Computed values

gaseous TiCl4(thf)⁺, doublet, cation of: tetrachloro(tetrahydrofuran)titanium | ωB97X-D3(BJ) | q_Hirshfeld(Ti): 0.45 e | least positive chlorine partial atomic charge (Hirshfeld): -0.02 e | maximum Hirshfeld partial charge among the Cl atoms: 0.09 e | HPA charge on the THF ligand: 0.47 e | net Hirshfeld spin population at the Ti site: 0.01 | lowest Hirshfeld spin population on a single Cl atom: 0.00